DFT results

At the r2SCAN meta-GGA level, F7 Ge1 Hg1 Rb1 in No. 63 shows a volumetric mass density of 4.79 g/cm³, an energy above the lowest-energy combination of other phases of 100 meV atom⁻¹ and a cohesive energy of 3.53 eV per atom.

At the r2SCAN+rVV10 level, ZnBe3I4Br4 in C2 shows a volumetric mass density of 4.01 g/cm³, an energy above the lowest-energy combination of other phases of 22 meV atom⁻¹ and a cohesive energy of 2.97 eV per atom.

According to r2SCAN meta-GGA, B1 Cs1 O4 Ti1 in No. 44 has a volumetric mass density of 3.98 g/cm³, an energy above the lowest-energy combination of other phases of 60 meV atom⁻¹ and a cohesive energy of 6.06 eV per atom.

According to r2SCAN+rVV10, LiTlHPO3 in C2 has a volumetric mass density of 5.12 g/cm³, an energy above the lowest-energy combination of other phases of 1 meV atom⁻¹ and a cohesive energy of 4.44 eV per atom. In the lab, it shows a density of 4.91 g/cm³ (monoclinic, single crystal).

According to r2SCAN meta-GGA, La2 Rh2 Yb1 in No. 65 has a volumetric mass density of 8.19 g/cm³, an energy above the lowest-energy combination of other phases of 68 meV atom⁻¹, a cohesive energy of 4.78 eV per atom and a total DOS at the Fermi energy of 0.93 per eV per atom.

At the r2SCAN meta-GGA level, O4 Sn1 Ti1 in No. 35 shows a volumetric mass density of 5.65 g/cm³, an energy above the lowest-energy combination of other phases of 24 meV atom⁻¹ and a cohesive energy of 5.79 eV per atom.

At the r2SCAN+rVV10 level, Fr2NaInI6 in Fm-3m shows a volumetric mass density of 5.18 g/cm³ and an energy above the lowest-energy combination of other phases of 19 meV atom⁻¹.

According to r2SCAN+rVV10, I2 Zn1 in No. 122 has a volumetric mass density of 4.89 g/cm³, an energy above the lowest-energy combination of other phases of -167 meV atom⁻¹ and a cohesive energy of 2.20 eV per atom. In experiments on I2 Zn1 (I41/acd), the cohesive energy is 1.83 eV per atom. In experiments on I2 Zn1 (phase not stated), the density is 4.74 g/cm³ (hexagonal).

According to r2SCAN meta-GGA, NaBiF6 in R-3 has a volumetric mass density of 4.59 g/cm³, an energy above the lowest-energy combination of other phases of -79 meV atom⁻¹ and a cohesive energy of 3.42 eV per atom.

According to DFT (PBE), Au1 Pt1 Th1 in No. 187 has a volumetric mass density of 15.33 g/cm³, an energy above the lowest-energy combination of other phases of 122 meV atom⁻¹, a cohesive energy of 5.82 eV per atom and a total DOS at the Fermi energy of 0.93 per eV per atom.

At the r2SCAN+rVV10 level, Rb2S3 in Cmc21 shows a volumetric mass density of 3.01 g/cm³, an energy above the lowest-energy combination of other phases of -43 meV atom⁻¹ and a cohesive energy of 3.15 eV per atom. When it is measured, the density is 2.68 g/cm³.

At the r2SCAN+rVV10 level, LiCuZrS3 in Cmc21 shows a volumetric mass density of 3.87 g/cm³ and a cohesive energy of 4.87 eV per atom.

According to r2SCAN+rVV10, alpha-MgCl2 in No. 166 has a volumetric mass density of 2.38 g/cm³, an energy above the lowest-energy combination of other phases of -1445 meV atom⁻¹ and a cohesive energy of 3.71 eV per atom. Experiment gives MgCl2 (R-3m) a density of 2.325 g/cm³ (hexagonal, observed) and a cohesive energy of 1032.4 kJ/mol, or 3.5666 eV per atom (enthalpy of atomisation at 298 K).

According to r2SCAN meta-GGA, Ag1 H2 Li2 in No. 139 has a volumetric mass density of 4.12 g/cm³, an energy above the lowest-energy combination of other phases of 149 meV atom⁻¹, a cohesive energy of 2.37 eV per atom and a total DOS at the Fermi energy of 0.13 per eV per atom.

At the r2SCAN+U level, Fe1 I1 Li2 O6 in No. 148 shows a volumetric mass density of 4.86 g/cm³ and an energy above the lowest-energy combination of other phases of 6 meV atom⁻¹.

According to r2SCAN meta-GGA, Bi1 Li1 O2 in No. 15 has a volumetric mass density of 6.93 g/cm³, an energy above the lowest-energy combination of other phases of 5 meV atom⁻¹ and a cohesive energy of 3.98 eV per atom.

At the DFT (PBEsol) level, As2 Cd2 K1 in No. 139 shows a volumetric mass density of 5.60 g/cm³ and a total DOS at the Fermi energy of 0.45 per eV per atom.

According to DFT (PBEsol), C2 Mg2 O3 Ti3 in No. 166 has a volumetric mass density of 4.52 g/cm³ and a total DOS at the Fermi energy of 0.20 per eV per atom.

According to r2SCAN meta-GGA, Ca1 Pd2 Ti5 in No. 123 has a volumetric mass density of 5.63 g/cm³, an energy above the lowest-energy combination of other phases of 74 meV atom⁻¹, a cohesive energy of 4.49 eV per atom and a total DOS at the Fermi energy of 0.92 per eV per atom.

At the r2SCAN+rVV10 level, B2 Ba1 Se6 in No. 64 shows a volumetric mass density of 4.71 g/cm³, an energy above the lowest-energy combination of other phases of 6 meV atom⁻¹ and a cohesive energy of 4.14 eV per atom.

At the r2SCAN meta-GGA level, Cu1 Fe2 In1 Se4 in No. 121 shows a volumetric mass density of 5.36 g/cm³, an energy above the lowest-energy combination of other phases of 55 meV atom⁻¹ and a cohesive energy of 3.65 eV per atom.

According to r2SCAN+U, Ba1 Ni1 O5 Sm2 in No. 71 has a volumetric mass density of 7.39 g/cm³ and an energy above the lowest-energy combination of other phases of -5 meV atom⁻¹.

At the r2SCAN meta-GGA level, Ac3AlS6 in Cmc21 shows a volumetric mass density of 5.23 g/cm³, an energy above the lowest-energy combination of other phases of 5 meV atom⁻¹ and a cohesive energy of 5.44 eV per atom.

According to r2SCAN+U, Li4 O5 W1 in No. 79 has a volumetric mass density of 5.48 g/cm³ and an energy above the lowest-energy combination of other phases of 32 meV atom⁻¹.